DFT results

| Compound | Space group | Theory | Result |
|---|---|---|---|
| Sc2Co3Fe | P63/mmc, hexagonal | SevenNet-l3i5 (machine-learned potential) | enthalpy of formation -0.4 eV/atom |
| LaIrSbO6 | P312, trigonal | SevenNet-l3i5 (machine-learned potential) | average volume per atom 14 Å³/atom |